First-principles data

1. Fe6In2B in P-62m: HISS net moment 1.80 μB per atom
2. Mg2LaSi2 in I4/mmm, neutral La-on-Mg antisite, 25-atom cell: DFT-r2SCAN mean outward shift of the defect site's first shell of neighbours 0.117 Å, largest shift of a host atom 0.139 Å